According to r2SCAN+rVV10, Au3In (space group P6_3/mmc, no. 194) has a magnetic moment per atom of 0.00 μ_B/atom. At the r2SCAN+rVV10 level, Bi4S12Si3 (space group I-43d, no. 220) shows a cell volume per atom of 24.5 A^3/atom. At the r²SCAN level, Zr3Fe5Al (space group P63/mmc) shows a calculated electronic band gap of 0.00 eV. According to r²SCAN, Bi2Ti2O7 (space group P41212) has a ΔH_f of -2.40 eV per atom. According to r²SCAN, CuLaO4Sr (space group I4mm, no. 107) has a magnetic moment per atom of 0.00 μ_B/atom. At the r²SCAN level, Ag2CsTe2 (space group P-1, no. 2) shows a volumetric mass density of 5.74 g/cm3 and a signed distance to the hull of all other phases (positive above) of 17 meV/atom. At the r²SCAN level, Na3Li3Nb2F12 (space group Ia-3d) shows a volumetric mass density of 3.37 g/cm3, a signed distance to the hull of all other phases (positive above) of 78 meV/atom and a crystal binding energy relative to isolated atoms of 4.60 eV per atom. At the r²SCAN level, Ca2HfO10PtSi2 (space group P-1, no. 2) shows a volumetric mass density of 5.72 g/cm3 and a crystal binding energy relative to isolated atoms of 6.21 eV per atom. At the r²SCAN level, O4SnZr (space group Cmmm, no. 65) shows a cell volume per atom of 12.5 A^3/atom. According to r²SCAN, the (001) surface of In2Mo5O10 (space group P-1) has a r2SCAN energy change on adsorption of H2 without dissociation of -0.08 eV. According to r²SCAN, BeBiHSr (space group P6_3mc, no. 186) has a volumetric mass density of 6.12 g/cm3, a signed distance to the hull of all other phases (positive above) of 85 meV/atom and a crystal binding energy relative to isolated atoms of 3.06 eV per atom. At the r2SCAN+rVV10 level, BeGeLi2Se4 (space group I-4, no. 82) shows a magnetic moment per atom of 0.00 μ_B/atom. According to r²SCAN, C4NTi4W (space group P6_3/mmc, no. 194) has a volumetric mass density of 7.26 g/cm3, a signed distance to the hull of all other phases (positive above) of 12 meV/atom, a crystal binding energy relative to isolated atoms of 7.23 eV per atom and a total DOS at the Fermi energy of 0.25 per eV per atom. At the r2SCAN+rVV10 level, Te4TiW (space group Pmn2_1, no. 31) shows a calculated electronic band gap of 0.00 eV. At the r²SCAN level, Al44LaSi15 (space group P4/m, no. 83) shows a magnetic moment per atom of 0.00 μ_B/atom. At the r²SCAN level, a neutral Ho vacancy in HoIrPb (space group P-62m) (Ho-rich) shows a ΔE_f of 3.93 eV.